Computed values

Within MS-PBEl, a substitutional Zr impurity at the Ta site (ZrTa) in TaRu₃Al₂ in P4/mmm, no. 123 (sublattice concentration 1/4) is found to have a density of electronic states g(E) within roughly 0.4 eV on either side of the Fermi level of 0.437 states/eV per atom.